Simulation summary

Crystal; Case; Method; Remark; Intensity-weighted average harmonic wavenumber [cm⁻¹]; Harmonic frequency with H replaced by D [cm⁻¹]
Ru(0001), with a quarter layer of O in hcp hollows (2×2); "band of the antisymmetric deformation of CH3 bonded to N (mixed with the umbrella of CH3 bonded to N; the higher in wavenumber of 2 such; 15 modes per cell) at the reacting site after the step Ti(NMe2)4 → Ti(NMe2)3* + NMe2*, 1.0 nm² cell"; r²SCAN+rVV10; "such values missed their lab check in r2SCAN+rVV10; the product may have lower forms"; 1475; 1062